First-principles data

r2SCAN predicts that Nb5W3 (No. 123) has a mean atomic volume of 17 Å3/atom. r2SCAN predicts that HfMn2SiC (No. 63) has a ρ × λ (worst axis) of 29.4 ×10⁻¹⁶ Ω m². r²SCAN+rVV10 predicts that Rb2N2Cl (No. 12) has an effective mass of electrons at an angle of 2° to the crystallographic a axis of 1.3 m_0, an electron effective mass along b of 3.2 m_0 and an electron effective mass at 2° from the normal to the ab plane of 23 m_0. r2SCAN gives LaPdPtAl (No. 187) an interband ε_2 at 0.5 eV of 74, an interband ε_2 at 0.75 eV of 50, an interband ε_2 at 1 eV of 34, an interband ε_2 at 1.25 eV of 24, an interband ε_2 at 1.5 eV of 13 and an interband ε_2 at 2 eV of 8.9. r2SCAN gives the 121Sb Mössbauer spectrum of AuSbOS (No. 4) a mean isomer shift δ with respect to InSb of -3.87 mm/s. r²SCAN+rVV10 shifted to the HSE06 gap predicts that RaAg2GeSe4 (No. 23) has a calculated blueshift of the absorption onset from the bandgap of 1.32 eV, a threshold energy for direct absorption of 10 per micrometer of 3.02 eV, an α_dir(589 nm) of 0.47 per μm and an ideal solar conversion efficiency of a 0.5 micron thick PV cell without phonon-assisted absorption of 10.3 %. r²SCAN+rVV10 gives Rb4La3USe8 (No. 166) a net spin moment of 0.0 μB/atom. r²SCAN+U gives La2NiMnO6 (lanthanum nickel manganite) (No. 225) a La 5d orbital occupancy per atom of 1.1, a band center ε_5d − E_VBM of occupied La states of -3.40 eV, a La 4f orbital occupancy per atom of 0.2, a band center ε_4f − E_VBM of occupied La states of -2.39 eV, a Ni 3d orbital occupancy per atom of 8.1 and a band center ε_3d − E_VBM of occupied Ni states of -3.02 eV.